* β-Si3N4 (P63/m), Si on N's site next to Ti on Si's site, charge +2, spin 3/2, on the N site with 3 Si at a mean 1.74 Å, about Cs symmetry, nucleus: Ti with 5 N at 2.34 to 2.75 Å and 3 Si at 2.56 to 2.66 Å, part of the defect and with the most spin: hybrid DFT (HSE06) (remark: not checked against measurements; the ground state is unsure) ⁴⁷Ti QCC -26.3 MHz, asymmetry of the EFG tensor 0.24
* rutile titanium dioxide, substitutional Pd on the Ti site (Pd_Ti), charge +2, spin 1, about Cs symmetry, nucleus: Ti with 6 O at 1.82 to 2.18 Å, 2.18 Å from the atom with the most spin, mean of 2 alike: r²SCAN on HSE06 geometries (remark: not checked against measurements; a lower, rearranged state exists) ⁴⁷Ti QCC -16.7 MHz
* antiferrodistortive strontium titanate, substitutional vanadium on the Ti site, charge 0, spin 1/2, about C1 symmetry, nucleus: Ti with 6 O at 1.87 to 2.05 Å, 3.87 Å from the atom with the most spin, mean of 2 alike: r²SCAN on HSE06 geometries (remark: not checked against measurements; some of the distortion may be the host's own) ⁴⁷Ti QCC 3.79 MHz
* ordered Hf0.5Zr0.5O2 (Pc), F-Ti pair (F_O–Ti_Hf), polar orthorhombic phase, Hf and Zr in alternate (001) planes, charge -1, spin 1, on the O site with 2 Hf and 1 Zr at a mean 2.11 Å, about C1 symmetry, nucleus: Ti with 6 O at 2.16 to 2.40 Å and 1 F at 2.19 Å, part of the defect and with the most spin: DD-PBE0 on HSE06 geometries (remark: not checked against measurements) ⁴⁷Ti QCC -24.0 MHz
* 4H-silicon carbide, Ti-O pair (Ti_Si–O_i), 4H polytype, charge +1, spin 1/2, on the quasi-cubic site of Si, about Cs symmetry, nucleus: Ti with 1 O at 1.93 Å and 5 C at 1.97 to 2.83 Å, part of the defect, 2.35 Å from the atom with the most spin: PBEsol on HSE06 geometries (remark: not checked against measurements) ⁴⁷Ti QCC 63.5 MHz
* monoclinic zirconia, Hf-Ti pair (Hf_Zr–Ti_Zr), charge -2, spin 1, about C1 symmetry, nucleus: Ti with 7 O at 2.15 to 2.34 Å, part of the defect and with the most spin: PBEsol on HSE06 geometries (remark: not checked against measurements) ⁴⁷Ti QCC -18.1 MHz
* cubic gallium phosphide, substitutional Ti on the Ga site (Ti_Ga), charge -1, spin 1, about Td symmetry, nucleus: Ti with 4 P at 2.45 Å, part of the defect and with the most spin: r²SCAN on HSE06 geometries (remark: not checked against measurements) ⁴⁷Ti QCC 0.00 MHz